{"formula": "fluorinated monoclinic HfO₂(1̄11) surface (18.3 F/nm²)", "case": "surface Hf atom (bonded to 4 F and 4 O; 2.2 Å below the adsorbate-free surface's top heavy atom) beside intact adsorbed BuSH, 0.76 nm⁻² coverage", "xc": "PBEsol ΔSCF on r2SCAN+rVV10 geometries", "remark": "its lab check passed, but had no case like this; the surface is metastable, as it has a lower form; a bond of the surface opens; less sure for a transition metal in a compound", "core-level Hf 4f7/2 binding-energy shift (relative to the substrate's own line) [eV]": 0.90}